{"formula": "ZnO", "case": "substitutional Cu impurity at the Zn site, charge +1, spin 1, about C1 symmetry, nucleus: Zn with 4 O at 1.95 to 2.04 Å, 3.21 Å from the atom with the most spin, mean of 3 alike", "xc": "PBEsol on HSE06 geometries", "remark": "the isotropic part lacks core polarization", "isotropic hyperfine coupling constant of ⁶⁷Zn [MHz]": -2.72, "axial component (A∥ − A_iso)/2 of the ⁶⁷Zn hyperfine tensor [MHz]": -0.51}
{"formula": "C on S's site beside a vacancy of S in the same plane in free-standing monolayer 2H-WS2", "xc": "HSE06", "remark": "such values missed their lab check", "transition level ε(+1/0) measured from the VBM [eV]": -0.21, "transition level ε(+1/0) measured down from the CBM [eV]": 2.58, "CTL (+1/0) w.r.t. vacuum [eV]": -6.33, "transition level ε(0/-1) measured from the VBM [eV]": 1.29, "transition level ε(0/-1) measured down from the CBM [eV]": 1.07, "CTL (0/-1) w.r.t. vacuum [eV]": -4.83}
{"formula": "gaseous InCl(NH3)⁻", "case": "doublet, in loosely held pieces, anion of: amminechloroindium", "xc": "ωB97X-D3(BJ)", "E_ZPE [eV]": 1.007, "lowest harmonic vibrational frequency [1/cm]": 72, "highest normal-mode frequency (harmonic) [1/cm]": 3601}
{"formula": "alpha-Al2O3", "sg": "R-3c", "case": "S on O's site, net spin 1 μB at charge +5 and 0 μB at charge +4", "xc": "HISS", "remark": "it has rearranged away from the named sites; an unsure charge correction", "configuration-coordinate difference ΔQ between the q = +5 and q = +4 equilibrium geometries [amu^½ Å]": 2.25, "maximum ionic displacement between the +5 and +4 charge states [angstrom]": 0.27}
{"formula": "1.0×10²¹ cm⁻³ P-doped SiC (polytype 4H, P63mc, Si-site dopant fraction 2.08%)", "case": "periodic array of neutral dopants, site beside 4 C (quasi-cubic), at the undoped r2SCAN lattice, site symmetry 3m", "xc": "r²SCAN", "remark": "not checked against measurements; another form is close in energy, and other methods may prefer it", "mean nearest-neighbour distance of phosphorus [angstrom]": 1.822, "min. NN distance of P [angstrom]": 1.821, "longest bond length around P [angstrom]": 1.824, "displacement Δr of P relative to the host lattice site [angstrom]": 0.00, "average nearest-neighbor distance of the replaced atom in the undoped crystal [angstrom]": 1.885, "mean normal strain (εxx + εyy + εzz)/3 on freeing the cell [%]": -0.063}
{"formula": "α-cristobalite SiO2(101) with 4.9 single silanols per nm²", "case": "Cl atom (in Cl4Mo; bonded to Mo; one of 2 alike) of the adsorbed product of the step O-H* + MoCl5 → O-MoCl4* + HCl, coverage 0.61 per nm²", "xc": "r²SCAN on r²SCAN+rVV10 geometries", "remark": "the product may have lower forms", "Bader charge on Cl in the ground state [e]": -0.41, "Bader charge on Cl in the core-hole state, including the charge of the hole [e]": 0.14, "gain in QTAIM electron population of the adsorbate due to the core hole (exaggerates the charge transfer)": 0.19}
{"formula": "InP", "case": "substitutional Ti impurity at the In site", "xc": "HSE06", "remark": "this method missed its lab check", "highest stable charge q [e]": 1, "lowest stable charge state [e]": 0.00}
{"formula": "SiClN(CH3)2* dissociation to N(CH3)2* + SiCl* on CoSi2(111)-Si", "xc": "harmonic transition-state theory on optB88-vdW//rev-vdW-DF2", "remark": "the same calculation in rev-vdW-DF2 missed its lab check on barriers", "base-10 logarithm of the forward reaction rate constant in s⁻¹ at 200 °C": 7.0, "base-10 logarithm of the forward reaction rate constant in s⁻¹ at 300 °C": 8.0, "base-10 logarithm of the forward reaction rate constant in s⁻¹ at 400 °C": 8.8, "log10 of the reverse reaction rate per site in s⁻¹ at unit coverages and 300 °C": 10.4}
{"formula": "gas-phase reaction Sn(OMe)4 + NH3 → Sn(NH2)(OMe)3 + MeOH", "xc": "transition-state theory on r²SCAN-D4//PBE0-D3(BJ)", "remark": "not checked against measurements; the saddle lies below the separated products; the reactants first form a complex; the barrier from the reactants' complex may be much higher", "log10 of the pseudo-first-order rate constant in s⁻¹ at 100 Pa of co-reactant and 200 °C": 3.1, "log10 of the pseudo-first-order rate constant in s⁻¹ at 100 Pa of co-reactant and 300 °C": 3.0, "log10 of the pseudo-first-order rate constant in s⁻¹ at 100 Pa of co-reactant and 400 °C": 2.9}
{"formula": "AlN", "case": "substitutional vanadium impurity at the Al site, charge +2, atom: Al with 4 N at 1.87 to 1.98 Å, 3.1 Å from the defect", "xc": "HSE06 ΔSCF on r²SCAN geometries", "remark": "such values missed their lab check, which had only other elements", "binding-energy shift of the Al 2p photoemission peak from its position in the defect-free material [eV]": 1.17}
{"formula": "polar o-ZrO2 with 6.25% of the cations replaced by Gd and 1.56% of the O sites left vacant as compensation", "case": "film orientation (111), biaxial strain +1%, one Zr30Gd2O63 SQS, switching path: uniform, polar ↔ spacer layer swap", "xc": "PBEsol", "remark": "the same calculation in r2SCAN+rVV10 missed its lab check; real films switch at far lower fields", "intrinsic coercive field for forward switching, from the steepest slope of the energy path [MV/cm]": 4.5, "ideal coercive field from the steepest point of the switching energy profile, backward [MV/cm]": 5.2}
{"formula": "a-Si3N4 with 4.3 NH2/nm² and 4.3 NH/nm²", "case": "reaction N-H* + TiBr4 → N-TiBr3* + HBr, 1.16 nm² supercell, gas pressure 10 Pa", "xc": "transition-state theory on r²SCAN+rVV10", "remark": "this method missed its lab check on sticking probabilities; its edge-sharing tetrahedra may be unusually reactive; one patch of a glass that a learned potential made; the adsorbed by-product has given its proton to another atom; the saddle may be that of another motion; the slab has a lower form", "log10 of the back-reaction rate constant in s⁻¹ at 250 °C": 8.1}
{"formula": "reaction in which HF2⁻, accompanied by NH4⁺, splits the Si–N bond of the silicon nitride model fragment SiF3-NHSiH3 in an aqueous medium", "case": "reactants plus 3 explicit H2O, preformed etchant complex conc. 1 M, associative mechanism", "xc": "LC-ωPBE-D3(BJ)/SMD//B3LYP-D4", "remark": "this method missed its lab check; rough, as its top isn't a saddle; ωB97M-V's Si-N barriers are far below those from measured etch rates", "largest free energy barrier at 25 °C measured from the reactants or any preceding minimum [kJ mol⁻¹]": 38.0, "log₁₀(k_TST/s⁻¹) per bond (25 °C, [preassociated etchant] = 1 M)": 6.1}
{"formula": "Ir(111), with a quarter layer of O in fcc hollows (2×2)", "case": "reaction Ru(EtCp)2 → C14H17Ru* + H* (dissociative adsorption), surface supercell of 1.02 nm²", "xc": "transition-state theory on rev-vdW-DF2//r²SCAN+rVV10", "remark": "r2SCAN+rVV10 missed its lab check on barriers; a higher saddle may lie on the way", "log10[k(100 °C)/s⁻¹], starting from the adsorbed state": 0.3, "log10[k(200 °C)/s⁻¹], starting from the adsorbed state": 2.9, "log10[k(300 °C)/s⁻¹], starting from the adsorbed state": 4.5, "log10[k(400 °C)/s⁻¹], starting from the adsorbed state": 5.7}
{"formula": "Zn_Ni at the (110) twin boundary of MnP-type NiSi", "case": "A = 0.68 nm² per solute", "xc": "PBEsol", "remark": "not checked against measurements; the fracture surfaces are metastable", "change in Griffith work of interfacial separation per solute atom (Rice-Wang, negative if embrittling), solute at the energetically preferred site on either fracture surface [eV]": -1.39}
{"formula": "zinc-blende GaAs", "sg": "F-43m", "case": "interstitial As, charge -1, atom: As with 2 Ga at 2.34 to 2.38 Å and 1 As at 2.37 Å, part of the defect", "xc": "HSE06 ΔSCF on r²SCAN geometries", "remark": "such values missed their lab check; one k-point can split like atoms by about 0.3 eV", "binding-energy shift of the As 3d photoemission peak from its position in the defect-free material [eV]": -1.22}